| crystal | space group | case | theory | result |
|---|---|---|---|---|
| Pd8Cu2In (001) surface | C2/m | 11.8 Å film | HSEsol | calculated E_g 0.00 eV |
| Pt3AgCu8 | Pmmm | platinum-site iron (next to 12 Cu), 1 in 12 | r2SCAN+rVV10 | energy of substitution 1.30 eV |
| LaPdIn4 | P2_1/m | - | HSE06 hybrid DFT | DOS within ~0.4 eV of E_F 0.294 states/eV per atom |
| Ta3Ni | Pm-3n | - | BLYP | DOS within ~0.4 eV of E_F 1.023 states/eV per atom |